Calculated properties

V4Sn2CN (space group P-3m1), Sn-119 Moessbauer spectrometry by DFT (r2SCAN) => isomer shift (IS) at the Sn site relative to CaSnO3 or SnO2 1.99 mm/s, quadrupole splitting (QS) at the Sn site 2.38 mm/s, tin electric field gradient (Vzz) -28.7 ×10²¹ V/m², EFG asymmetry parameter η at the Sn site 0.00
Cu2Mo3Se4 (space group P-1) by DFT (r2SCAN) => rigidity modulus 25.4 GPa, E-modulus 65.7 GPa, Poisson ratio 0.29, ρ 6.87 g cm⁻³, B 46.1 GPa, A^U 2.0
YNiPdGe2 (space group I-4m2) by DFT (r2SCAN) => bulk modulus 125 GPa
BiNiIn2O6 (space group R3) by r2SCAN+U => bulk modulus 156 GPa